Simulation summary

Mg₂GeSe₄ (space group I4̄2m) / GGA-PBEsol / elastic constant C33 29.81 GPa / elastic constant C44 17.74 GPa / Poisson's ratio (Hill average) 0.332 / longitudinal speed of sound in a polycrystal 3.298 km/s / transverse speed of sound in a polycrystal 1.655 km/s / elastic Debye temperature 184.1 K
Ca₂Pd₆Sn (space group P3̄m1) / GGA-PBEsol / elastic constant C33 150.7 GPa / elastic constant C44 12.95 GPa / Poisson's ratio (Hill average) 0.405 / longitudinal speed of sound in a polycrystal 4.133 km/s / transverse speed of sound in a polycrystal 1.652 km/s / elastic Debye temperature 210.6 K
BaPdSiGe₂ (space group I4mm) / GGA-PBEsol / elastic constant C33 134.7 GPa / elastic constant C44 53.00 GPa / Poisson's ratio (Hill average) 0.275 / longitudinal speed of sound in a polycrystal 4.606 km/s / transverse speed of sound in a polycrystal 2.565 km/s / elastic Debye temperature 311.0 K
Hf₅MoFe₄ (space group P4/mmm) / GGA-PBEsol / elastic constant C33 330.0 GPa / elastic constant C44 68.05 GPa / Poisson's ratio (Hill average) 0.310 / longitudinal speed of sound in a polycrystal 4.725 km/s / transverse speed of sound in a polycrystal 2.478 km/s / elastic Debye temperature 331.2 K
HfZrAg (space group P4/nmm) / GGA-PBEsol / elastic constant C33 147.4 GPa / elastic constant C44 64.53 GPa / Poisson's ratio (Hill average) 0.324 / longitudinal speed of sound in a polycrystal 4.011 km/s / transverse speed of sound in a polycrystal 2.046 km/s / elastic Debye temperature 251.1 K
AuAsO4 (space group I-4) / GGA-PBEsol / elastic constant C33 54.57 GPa / elastic constant C44 27.40 GPa / Poisson's ratio (Hill average) 0.236 / longitudinal speed of sound in a polycrystal 3.745 km/s / transverse speed of sound in a polycrystal 2.202 km/s / elastic Debye temperature 304.2 K
Hf₂TiNbN₄ (space group I4̄m2) / GGA-PBEsol / elastic constant C33 650.0 GPa / elastic constant C44 123.0 GPa / Poisson's ratio (Hill average) 0.260 / longitudinal speed of sound in a polycrystal 6.961 km/s / transverse speed of sound in a polycrystal 3.964 km/s / elastic Debye temperature 594.9 K
RhGa₄Al (space group I4/mcm) / HSE06 hybrid DFT / elastic constant C33 212.2 GPa / elastic constant C44 16.60 GPa / highest zone-centre vibration of the computed cell 427.9 cm⁻¹ / Poisson's ratio (Hill average) 0.355 / longitudinal speed of sound in a polycrystal 4.583 km/s / transverse speed of sound in a polycrystal 2.174 km/s
Zr₃C₂N (space group P3̄m1) / GGA-PBEsol / elastic constant C33 469.5 GPa / elastic constant C44 192.4 GPa / Poisson's ratio (Hill average) 0.202 / longitudinal speed of sound in a polycrystal 8.414 km/s / transverse speed of sound in a polycrystal 5.144 km/s / elastic Debye temperature 729.6 K
HfTi₃Mn₂ (space group P4/mmm) / GGA-PBEsol / elastic constant C33 196.4 GPa / elastic constant C44 21.71 GPa / Poisson's ratio (Hill average) 0.379 / longitudinal speed of sound in a polycrystal 5.016 km/s / transverse speed of sound in a polycrystal 2.215 km/s / elastic Debye temperature 303.4 K
PdCo2Ge2 (space group P4/mbm) / GGA-PBEsol / elastic constant C33 342.6 GPa / elastic constant C44 59.35 GPa / Poisson's ratio (Hill average) 0.337 / longitudinal speed of sound in a polycrystal 5.501 km/s / transverse speed of sound in a polycrystal 2.725 km/s / elastic Debye temperature 392.3 K
Zr₆MnPb₂ (space group P6̄2m) / GGA-PBEsol / elastic constant C33 130.8 GPa / elastic constant C44 56.14 GPa / highest zone-centre vibration of the computed cell 207.4 cm⁻¹ / Poisson's ratio (Hill average) 0.338
V₂Co₂Au (space group P4/mbm) / GGA-PBEsol / elastic constant C33 374.2 GPa / elastic constant C44 86.14 GPa / Poisson's ratio (Hill average) 0.329 / longitudinal speed of sound in a polycrystal 5.599 km/s / transverse speed of sound in a polycrystal 2.826 km/s / elastic Debye temperature 407.4 K
InPO₄ (space group I4̄) / GGA-PBEsol / elastic constant C33 24.89 GPa / elastic constant C44 9.45 GPa / Poisson's ratio (Hill average) 0.284 / longitudinal speed of sound in a polycrystal 2.945 km/s / transverse speed of sound in a polycrystal 1.617 km/s / elastic Debye temperature 207.0 K
Sc₄Pt₂AuAg (space group R3̄m) / GGA-PBEsol / elastic constant C33 182.1 GPa / elastic constant C44 32.02 GPa / Poisson's ratio (Hill average) 0.368 / longitudinal speed of sound in a polycrystal 4.190 km/s / transverse speed of sound in a polycrystal 1.916 km/s / elastic Debye temperature 244.8 K
CuAu-ordered CuInS₂ (space group P4̄m2) / WC / elastic constant C33 96.42 GPa / elastic constant C44 34.95 GPa / Poisson's ratio (Hill average) 0.349
CaPd₄Ga₆ (space group P6̄m2) / HSE06 hybrid DFT / elastic constant C33 134.0 GPa / elastic constant C44 37.21 GPa / Poisson's ratio (Hill average) 0.390
BaSr₃Si₈ (space group P3̄m1) / GGA-PBEsol / elastic constant C33 70.93 GPa / elastic constant C44 49.48 GPa / energy of mixing from BaSi2 and SrSi2 in the P-3m1 structure 2.394 meV/atom / Poisson's ratio (Hill average) 0.232 / longitudinal speed of sound in a polycrystal 5.433 km/s / transverse speed of sound in a polycrystal 3.208 km/s
Mg₂Cd₂S₃Te (space group P3m1) / GGA-PBEsol / elastic constant C33 71.02 GPa / elastic constant C44 13.34 GPa / Poisson's ratio (Hill average) 0.364 / longitudinal speed of sound in a polycrystal 4.230 km/s / transverse speed of sound in a polycrystal 1.954 km/s / elastic Debye temperature 221.6 K
VMo₄GeSi₂ (space group I4/mcm) / GGA-PBEsol / elastic constant C33 401.7 GPa / elastic constant C44 116.7 GPa / Poisson's ratio (Hill average) 0.281 / longitudinal speed of sound in a polycrystal 6.962 km/s / transverse speed of sound in a polycrystal 3.840 km/s / elastic Debye temperature 528.5 K
Ca₂RhAgN (space group P4/mmm) / DFT-LDA / elastic constant C33 377.7 GPa / elastic constant C44 36.80 GPa / Poisson's ratio (Hill average) 0.282 / longitudinal speed of sound in a polycrystal 5.323 km/s / transverse speed of sound in a polycrystal 2.934 km/s / elastic Debye temperature 372.4 K
BeSe (space group P-3m1) / rev-vdW-DF2 / elastic constant C33 36.92 GPa / elastic constant C44 5.80 GPa / Poisson's ratio (Hill average) 0.260
rutile HfO₂ / GGA-PBEsol (remark: doubtful: two programs disagree under PBEsol) / elastic constant C33 473.7 GPa / Poisson's ratio (Hill average) 0.299 [lab value: HfO2 (phase not stated): Poisson's ratio = 0.25 (bulk value)]
La₆GaSn₂ (space group P6̄2m) / GGA-PBEsol / elastic constant C33 76.16 GPa / elastic constant C44 26.17 GPa / Poisson's ratio (Hill average) 0.310 / longitudinal speed of sound in a polycrystal 3.412 km/s / transverse speed of sound in a polycrystal 1.789 km/s / elastic Debye temperature 190.3 K
ScZr₅Ru₄ (space group P4/mmm) / GGA-PBEsol / elastic constant C33 203.2 GPa / elastic constant C44 55.40 GPa / Poisson's ratio (Hill average) 0.310 / longitudinal speed of sound in a polycrystal 5.230 km/s / transverse speed of sound in a polycrystal 2.745 km/s / elastic Debye temperature 349.3 K
NbMoO₄ (space group I4̄m2) / GGA-PBEsol / elastic constant C33 296.3 GPa / elastic constant C44 49.36 GPa / Poisson's ratio (Hill average) 0.275 / longitudinal speed of sound in a polycrystal 7.480 km/s / transverse speed of sound in a polycrystal 4.167 km/s / elastic Debye temperature 619.5 K
BaSrRh₆Zn₄ (space group P6/mmm) / r2SCAN meta-GGA / elastic constant C33 222.8 GPa / elastic constant C44 56.66 GPa / energy of mixing from SrRh3Zn2 and BaRh3Zn2 in the P6/mmm structure 3.863 meV/atom / Poisson's ratio (Hill average) 0.319 / longitudinal speed of sound in a polycrystal 4.694 km/s / transverse speed of sound in a polycrystal 2.420 km/s
YSc2Ni3 (space group P4/mmm) / GGA-PBEsol / elastic constant C33 177.7 GPa / elastic constant C44 40.27 GPa / Poisson's ratio (Hill average) 0.324 / longitudinal speed of sound in a polycrystal 5.264 km/s / transverse speed of sound in a polycrystal 2.684 km/s / elastic Debye temperature 353.3 K
Nb₄CoAs (space group P4/mcc) / GGA-PBEsol / elastic constant C33 345.1 GPa / elastic constant C44 98.63 GPa / Poisson's ratio (Hill average) 0.286 / longitudinal speed of sound in a polycrystal 6.167 km/s / transverse speed of sound in a polycrystal 3.375 km/s / elastic Debye temperature 445.2 K
BaMg₆Al₂ (space group P4/mmm) / HSE06 hybrid DFT / elastic constant C33 51.24 GPa / elastic constant C44 37.19 GPa / Poisson's ratio (Hill average) 0.208
K₂CuCoH₆ (space group P3̄m1) / GGA-PBEsol / elastic constant C33 172.9 GPa / elastic constant C44 6.86 GPa / Poisson's ratio (Hill average) 0.263 / longitudinal speed of sound in a polycrystal 4.346 km/s / transverse speed of sound in a polycrystal 2.465 km/s / elastic Debye temperature 352.6 K
SrNi2Si2N (space group I4/mmm) / GGA-PBEsol / elastic constant C33 300.0 GPa / elastic constant C44 66.21 GPa / Poisson's ratio (Hill average) 0.311 / longitudinal speed of sound in a polycrystal 6.340 km/s / transverse speed of sound in a polycrystal 3.322 km/s / elastic Debye temperature 456.3 K